Calculated properties

r2SCAN meta-GGA gives CsIrO3 [P63/mmc] a magnetic moment of 0.0 μB per atom. HSE06 hybrid DFT predicts that Bi2Sr2O5 [P2_1/m, monoclinic] has a magnetic moment of 0.0 μB per atom.